{"formula": "Sn4Ge3", "sg": "C2/m", "xc": "LDA", "calculated energy band gap [eV]": 0.00}
{"formula": "rock-salt LiCl", "case": "(001) surface, film thickness 5.1 Å", "xc": "LDA", "E_surf [J m⁻²]": 0.24}